Al$_8$Sc$_3$Ge (Pmmm, No. 47) (without spin polarization) was studied in r²SCAN, where its volume equals 17.1 Å³/atom.
The (01-18) surface of Nd$_3$CaTe$_4$ (R-3m, No. 166) was studied in r²SCAN, where its vacuum work function equals 2.72 eV.
Pd$_3$CuO$_4$ (Pmna, No. 53) was studied in r2SCAN+U, where its bulk modulus equals 177 GPa.
Sc$_4$N$_3$ (Pm-3m, No. 221) was studied in r²SCAN, where its modulus of rigidity equals 130 GPa and its modulus of elasticity in tension equals 313 GPa.
Within HSE06, Be$_5$CdSe$_6$ (P31m, No. 157) is found to have a volume of 18.7 Å³/atom.
TiZnK$_2$Se$_4$ (I-42m, No. 121) was studied in PBEsol, where its volume equals 25.3 Å³/atom.
Within PBEsol, Zr2CN (P63/mmc) is found to have a volume of 12.3 Å³/atom.
Within r²SCAN, ScYH$_2$O$_2$ (I-42d, No. 122) (temperature: 300) is found to have a lattice thermal conductivity κ$_L$ in the c direction at 300 K from the phonon BTE with the r2SCAN functional of 12.38 W m⁻¹ K⁻¹.